First-principles data

1. Zn2Sn3O8 (#12): r2SCAN meta-GGA mean Bader effective charge QB of Zn 1.37 e, mean Bader effective charge QB of Sn 2.53 e, mean Bader effective charge QB of O -1.29 e
2. Sc4PtZn3 (#123): r2SCAN meta-GGA mean Bader effective charge QB of Sc 1.51 e, mean Bader effective charge QB of Pt -1.95 e, mean Bader effective charge QB of Zn -1.36 e
3. Mn4Ge2CN (#164): r2SCAN meta-GGA mean Bader effective charge QB of Mn 1.02 e, mean Bader effective charge QB of Ge -0.53 e, mean Bader effective charge QB of C -1.44 e, mean Bader effective charge QB of N -1.59 e
4. Sr2AcTaN4 (Pmn21): r2SCAN meta-GGA mean Bader effective charge QB of Sr 1.46 e, mean Bader effective charge QB of Ac 2.00 e, mean Bader effective charge QB of Ta 2.37 e, mean Bader effective charge QB of N -1.82 e
5. C2H9Cl2NNiO4 (#4): r2SCAN+U+rVV10 mean Bader effective charge QB of N -1.12 e, mean Bader effective charge QB of H 0.47 e, mean Bader effective charge QB of Ni 1.35 e, mean Bader effective charge QB of C 1.00 e, mean Bader effective charge QB of O -1.24 e, mean Bader effective charge QB of Cl -0.72 e
6. TiPd5Al4 (#123): r2SCAN meta-GGA mean Bader effective charge QB of Ti 1.32 e, mean Bader effective charge QB of Pd -1.73 e, mean Bader effective charge QB of Al 1.83 e
7. LiAc2TcO6 (#14): r2SCAN meta-GGA mean Bader effective charge QB of Li 0.90 e, mean Bader effective charge QB of Ac 2.29 e, mean Bader effective charge QB of Tc 2.26 e, mean Bader effective charge QB of O -1.29 e
8. CaFe4(PO4)4 (P1): r2SCAN+U mean Bader effective charge QB of Ca 1.67 e, mean Bader effective charge QB of Fe 1.74 e, mean Bader effective charge QB of P 3.89 e, mean Bader effective charge QB of O -1.51 e
9. Y5Mg4Ru4 (I4/m): r2SCAN meta-GGA mean Bader effective charge QB of Y 1.42 e, mean Bader effective charge QB of Mg 1.34 e, mean Bader effective charge QB of Ru -3.11 e
10. RbMgPuTe3 (#11): r2SCAN+rVV10 mean Bader effective charge QB of Rb 0.81 e, mean Bader effective charge QB of Mg 1.60 e, mean Bader effective charge QB of Pu 1.60 e, mean Bader effective charge QB of Te -1.34 e
11. WPd12Ga3 (#123): r2SCAN meta-GGA mean Bader effective charge QB of W 1.19 e, mean Bader effective charge QB of Pd -0.26 e, mean Bader effective charge QB of Ga 0.66 e
12. Fr2SrNb2O7 (#12): r2SCAN meta-GGA mean Bader effective charge QB of Fr 0.86 e, mean Bader effective charge QB of Sr 1.65 e, mean Bader effective charge QB of Nb 2.84 e, mean Bader effective charge QB of O -1.29 e
13. NiSc3I3 (#11): r2SCAN+rVV10 mean Bader effective charge QB of Ni -2.28 e, mean Bader effective charge QB of Sc 1.51 e, mean Bader effective charge QB of I -0.75 e
14. Cr3Ni (#65): r2SCAN meta-GGA mean Bader effective charge QB of Cr 0.18 e, mean Bader effective charge QB of Ni -0.53 e
15. Ta3MoSe2S6 (#44): r2SCAN+rVV10 mean Bader effective charge QB of Ta 1.85 e, mean Bader effective charge QB of Mo 1.13 e, mean Bader effective charge QB of Se -0.59 e, mean Bader effective charge QB of S -0.91 e
16. Hf5O2 (#15): r2SCAN meta-GGA mean Bader effective charge QB of Hf 0.60 e, mean Bader effective charge QB of O -1.51 e
17. YFeBC (P4/nmm): r2SCAN meta-GGA mean Bader effective charge QB of Y 1.87 e, mean Bader effective charge QB of Fe 0.17 e, mean Bader effective charge QB of B 0.25 e, mean Bader effective charge QB of C -2.28 e
18. SrAg9Bi2 (#166): r2SCAN meta-GGA mean Bader effective charge QB of Sr 1.45 e, mean Bader effective charge QB of Ag -0.17 e, mean Bader effective charge QB of Bi 0.06 e
19. CeHf2N4 (#63): r2SCAN meta-GGA mean Bader effective charge QB of Ce 2.05 e, mean Bader effective charge QB of Hf 2.39 e, mean Bader effective charge QB of N -1.71 e
20. Ni5Rh2Cu2 (#12): r2SCAN meta-GGA mean Bader effective charge QB of Ni 0.08 e, mean Bader effective charge QB of Rh -0.29 e, mean Bader effective charge QB of Cu 0.10 e
21. CsCrMoF6 (C2/c): r2SCAN+U mean Bader effective charge QB of Cs 0.95 e, mean Bader effective charge QB of Cr 1.60 e, mean Bader effective charge QB of Mo 2.15 e, mean Bader effective charge QB of F -0.78 e
22. NbCo (#166): r2SCAN meta-GGA mean Bader effective charge QB of Nb 0.67 e, mean Bader effective charge QB of Co -0.67 e
23. Ba2AuAl3 (#69): r2SCAN meta-GGA mean Bader effective charge QB of Ba 1.23 e, mean Bader effective charge QB of Au -2.10 e, mean Bader effective charge QB of Al -0.12 e
24. Co4Ni (#71): r2SCAN meta-GGA mean Bader effective charge QB of Co 0.04 e, mean Bader effective charge QB of Ni -0.17 e
25. WPO5 (#19): r2SCAN+U mean Bader effective charge QB of W 2.98 e, mean Bader effective charge QB of P 3.91 e, mean Bader effective charge QB of O -1.38 e
26. CaAg6Ga4 (#187): r2SCAN meta-GGA mean Bader effective charge QB of Ca 1.44 e, mean Bader effective charge QB of Ag -0.31 e, mean Bader effective charge QB of Ga 0.11 e
27. Ag5Al7 (#6): r2SCAN meta-GGA mean Bader effective charge QB of Ag -0.74 e, mean Bader effective charge QB of Al 0.53 e
28. ZrSeCl (#59): r2SCAN+rVV10 mean Bader effective charge QB of Zr 1.89 e, mean Bader effective charge QB of Se -1.19 e, mean Bader effective charge QB of Cl -0.70 e
29. SrAlGe (#194): r2SCAN meta-GGA mean Bader effective charge QB of Sr 1.33 e, mean Bader effective charge QB of Al 0.99 e, mean Bader effective charge QB of Ge -2.32 e
30. low-temperature argyrodite Li6PS5I: r2SCAN meta-GGA mean Bader effective charge QB of Li 0.89 e, mean Bader effective charge QB of P 1.60 e, mean Bader effective charge QB of S -1.21 e, mean Bader effective charge QB of I -0.89 e
31. Rh2NiSn (I4/mmm): r2SCAN meta-GGA mean Bader effective charge QB of Rh -0.51 e, mean Bader effective charge QB of Ni 0.22 e, mean Bader effective charge QB of Sn 0.80 e
32. NiFe(PO4)2 (#11): r2SCAN+U mean Bader effective charge QB of Ni 1.56 e, mean Bader effective charge QB of Fe 2.03 e, mean Bader effective charge QB of P 3.87 e, mean Bader effective charge QB of O -1.42 e